Computed values

Task: estimate the r²SCAN+rVV10 result for K2HgB3CN2 (space group C2).
Answer: crystal density 3.36 g/cm³, energy relative to competing phases 54 meV atom⁻¹, E<sub>coh</sub> 5.03 eV per atom and density of states at the Fermi level 0.29 per eV per atom